Simulation summary

monoclinic WHf$_2$SiO$_8$ (No. 6) / GGA-PBEsol / formation energy -2.85 eV/atom
trigonal ordered Mg$_{0.25}$Zn$_{0.75}$O (No. 156) / r²SCAN (remark: doubtful: it includes the strain energy of another functional's geometry) / formation energy -1.94 eV/atom
hexagonal GeC (No. 194) / DFT-LDA / formation energy 0.92 eV/atom
trigonal ReMoS$_2$Se$_2$ (No. 156) / PBE+D3(BJ) / formation energy -0.55 eV/atom
CoPtAl5 (Cm) / GGA-PBEsol / formation energy -0.37 eV/atom
InGaSb2 (Ima2) / GGA-PBEsol / formation energy -0.09 eV/atom
trigonal InB$_5$N$_6$ (No. 156) / MACE-MPA-0 (machine-learned potential) / formation energy -0.64 eV/atom
monoclinic GaInS$_3$ (No. 12) / r²SCAN / formation energy -0.67 eV/atom
InSe, ultrathin sheet / DFT-LDA / formation energy -0.45 eV/atom
cubic AlNiCu$_2$ (No. 225) / r²SCAN+rVV10 / formation energy -0.21 eV/atom
monoclinic NbTaLiKO$_6$ (No. 5) / optB88-vdW / formation energy -2.89 eV/atom
ideal β-cristobalite GeO$_2$ / r²SCAN+D3(BJ) (remark: doubtful: it includes the strain energy of another functional's geometry) / formation energy -1.56 eV/atom [experiment: GeO2 (phase not stated): formation enthalpy -580 kJ/mol (298 K)]
monoclinic SnGe$_3$Se$_2$Te$_2$ (No. 6) / rev-vdW-DF2 / formation energy -0.20 eV/atom
orthorhombic Ga$_2$AsCl (No. 31) / GGA-PBEsol / formation energy -0.29 eV/atom
Hf3C2 (P63/mmc) / r²SCAN+SOC (remark: doubtful: it includes the strain energy of another functional's geometry) / formation energy -0.87 eV/atom
cubic BiAg$_3$ (No. 221) / DFT-LDA / formation energy 0.09 eV/atom
Cd3Bi2S2Cl8 (C2/m) / PET-OMAD-S+D3(BJ) (machine-learned potential) / formation energy -0.97 eV/atom
InGa2P2As (Cm) / r²SCAN / formation energy -0.44 eV/atom
cubic pyrochlore Re$_2$Cd$_2$O$_7$ / GGA-PBE (remark: doubtful: it includes the strain energy of another functional's geometry) / formation energy -1.29 eV/atom
In2AlP2Sb (Imm2) / AM05 / formation energy -0.18 eV/atom
tetragonal Zr$_2$BaSrO$_6$ (No. 123) / MACE-MPA-0 (machine-learned potential) / formation energy -3.37 eV/atom
trigonal Cu$_3$CdS$_4$ (No. 156) / GGA-PBE / formation energy -0.23 eV/atom
ferroelectric NbLiO$_3$ / GGA-PBE (remark: doubtful: it includes the strain energy of another functional's geometry) / formation energy -2.59 eV/atom [experiment: formation enthalpy -1338 kJ/mol]
Cd4HgSe5 (P3m1), P3m1 order with 20% unlike pairs / r²SCAN / formation energy -0.65 eV/atom